Calculated properties

| Formula | Case | Functional | Remark | Result |
|---|---|---|---|---|
| thermal ALD of RuAl on Al-terminated RuAl(100) from Ru(acac)3, then Al(CH3)3 | doses: 10 Pa for 2 s then 100 Pa for 10 s, with 5 s purges, acac: acetylacetonate | a mean-field microkinetic model on RPBE//rev-vdW-DF2 (worse than guessing on published processes) | this model missed its lab check; the model has no sink for the precursor's carbon, so any that stays limits growth; saturation is unsure, as dense layers rebuild the surface; no growth of RuAl, with solid C favoured; that may be false, as this functional puts deposition too far uphill; not yet steady | net Al GPC at 200 °C 0.00 atoms/nm²; net Ru GPC at 200 °C 0.00 atoms/nm² |
| thermal ALD of Al3Sc on Al/Sc-terminated Al3Sc(111) from ScCp3, then AlCl3, then H2 | doses: 10 Pa for 2 s then 100 Pa for 10 s then 100 Pa for 10 s, with 5 s purges | a mean-field microkinetic model on r2SCAN+rVV10//rev-vdW-DF2 (worse than guessing on published processes) | this model missed its lab check; the precursor already loosens a ligand as it lands; the model has no sink for the precursor's carbon, so any that stays limits growth; saturation is unsure, as dense layers rebuild the surface; no growth of Al3Sc, with solid ScCl3 favoured; that may be false, as this functional puts deposition too far uphill | net Al GPC at 100 °C 0.00 atoms/nm²; net Sc GPC at 100 °C 0.00 atoms/nm² |
| thermal ALD of Al3Ta on Al-terminated Al3Ta(110) from Ta(CH3)3Cl2, then AlI3, then H2 | doses: 10 Pa for 2 s then 100 Pa for 10 s then 100 Pa for 10 s, with 5 s purges | a mean-field microkinetic model on rev-vdW-DF2 (worse than guessing on published processes) | this model missed its lab check; growth from the precursor alone may be false; the model has no sink for the precursor's carbon, so any that stays limits growth; saturation is unsure, as dense layers rebuild the surface; no growth of Al3Ta, with solid TaC favoured; that may be false, as this functional puts deposition too far uphill; not yet steady | net Al GPC at 200 °C 0.00 atoms/nm²; net Ta GPC at 200 °C 0.11 atoms/nm² |